Simulation summary

harmonic transition-state theory on RPBE//rev-vdW-DF2 gives the reaction Pt(CH3)2(cod)* → Pt(CH3)(cod)* + CH3* on Pt(111) (cod: 1,5-cyclooctadiene) (remark: it probably has a faster way to split) a common logarithm of the rate constant of the back reaction in s⁻¹ per site, at 300 °C and unit coverages of 0.0 and a log₁₀ of the surface reaction probability per collision from the gas phase at 300 °C of -14.3.
r2SCAN meta-GGA predicts that Bi migration by the vacancy mechanism in TiN (Fm-3m) (on Ti's site, paired with a vacancy of Ti) has a Bader charge on Bi in the most stable configuration of 1.69 e, a magnetic moment of Bi in the lowest-energy state of 0 μB, a relaxation volume Ω_rel of the lowest-energy state of 11.2 Å^3 and a minimum Bi-N distance in the ground state of 2.18 Å.